DFT results

Q: What does DFT-PBEsol give for GeSi2 (space group Cm)?
A: The volume is 21 Å³ per atom.

Q: What does DFT-PBE give for ordered Hf0.5Ti0.5O2 (space group P-421m) (-0.5% uniaxial strain along [100])?
A: The volume is 12 Å³ per atom.